Compound  System  Method  Remark  Zr 3d5/2 binding energy (referenced to the vacuum level of the adsorbate-free surface, calibrated to one measured line) [eV]
hydroxylated monoclinic ZrO2(-111), with 4.5 bridging OH per nm²  surface Zr atom (bonded to 6 O, and to N of the adsorbate; 1.5 Å below the adsorbate-free surface's top heavy atom) beside intact adsorbed NEt3, coverage 0.75 per nm²  PBEsol ΔSCF on r2SCAN+rVV10 geometries  its lab check passed, but had no case like this; its calibration, in a metal, may not carry over; less sure for a transition metal in a compound  185.63